Formula & Symmetry & System & Theory & Result \\
\hline
GeSi5N8 & Pm & +3% biaxial strain in the (001) plane & DFT (PBEsol) & volume 11.2 Å³ per atom \\
tetragonal Zn5Cu4Ni & P4/mmm, No. 123 & -1.6% biaxial strain parallel to (001) & PET-OMat-S (machine-learned potential) & energy relative to the unstrained cell 1.189 meV/atom; mean in-plane stress, positive in tension -0.868 GPa \\